Computed values

When monoclinic Cu1 P1 S3 in C2/m (C2/m-ordered, unlike-pair fraction 43%) is calculated with WC, the density of states within about 0.4 eV of the Fermi energy is 0.357 states/eV per atom.
We ran HSE06 hybrid DFT on SrMnAs in P4/nmm (at 4.5 GPa) (remark: doubtful: it relaxed to a cell whose proportions differ from the given one's by over 8%) and found that its vt (polycrystal) is 2.755 km s⁻¹ and its Debye temperature (elastic) is 322.6 K.
When Ni2CuAuSe8 in C2/m is calculated with vdW-DF-C09, the density of states within about 0.4 eV of the Fermi energy is 0.488 states/eV per atom.
We ran r2SCAN meta-GGA on CsKCu2C4 in P4/mmm (+0.5% biaxial strain in the (001) plane) and found that its atomic volume is 26 A^3/atom.